Calculated properties

Within PBEsol, trigonal Ba2Cu (P-3m1) is found to have a mean atomic volume of 44.9 Å3/atom.
famatinite Cu3SbS4 (I-42m) was studied in PBEsol, where its density of states N(E) averaged over approximately EF ± 0.4 eV equals 0.335 states/eV per atom.
Within MACE-MPA-0 (machine-learned potential), cubic CuCoZnGa (F-43m) is found to have a Voigt–Reuss–Hill shear modulus of 37.09 GPa, an isotropic Young's modulus in the Voigt–Reuss–Hill (VRH) scheme of 102.3 GPa, a second-order elastic constant C11 of 152.1 GPa, a second-order elastic constant C12 of 135.9 GPa, a second-order elastic constant C44 of 88.61 GPa and a Poisson's ratio (Hill) of 0.379.
Within AM05, hexagonal Hf2ZnN (P6_3/mmc) is found to have a mean atomic volume of 15.2 Å3/atom.
tetragonal Sc3Ir2Ga (P4/mmm) was studied in HSE06, where its lowest Γ-point phonon frequency excluding acoustic modes (imaginary reported as negative) equals 88.92 1/cm.
Within optB86b-vdW, tetragonal CaPdPtGe2 (I-4m2) is found to have a mean atomic volume of 18.8 Å3/atom.
Within PET-OMAD-S (machine-learned potential), MgHg2S3 (Cmc21) is found to have a formation energy per atom of -0.60 eV per atom.
tetragonal Na3BrI2 (I4/mmm) was studied in HSE06, where its calculated energy gap equals 4.74 eV.
Within PBEsol, Ga3NSb2 (Cm) is found to have an ω_max(Γ) of the simulation cell of 581.5 1/cm.
LiScRhAs (F-43m) was studied in PBEsol, where its lowest Γ-point phonon frequency excluding acoustic modes (imaginary reported as negative) equals 164.4 1/cm and its birefringence n∥ − n⊥ relative to the optic axis equals 0.000.
Within PET-OMAD-S+D3(BJ) (machine-learned potential), rhombohedral ScAlSb2S6 (R3m) (remark: doubtful: the cell is unstable against strain in DFT) is found to have a second-order elastic constant C44 of 20.80 GPa and a Poisson's ratio (Hill) of 0.301.
monoclinic Ca6Te2Se3 (C2/m) was studied in MACE-MPA-0 (machine-learned potential), where its Voigt–Reuss–Hill shear modulus equals 15.18 GPa, its isotropic Young's modulus in the Voigt–Reuss–Hill (VRH) scheme equals 38.69 GPa, its Poisson's ratio (Hill) equals 0.274, its longitudinal wave speed cL in a polycrystal equals 3.676 km/s, its polycrystalline transverse sound velocity equals 2.050 km/s and its elastic-constant Debye temperature TD equals 217.2 K.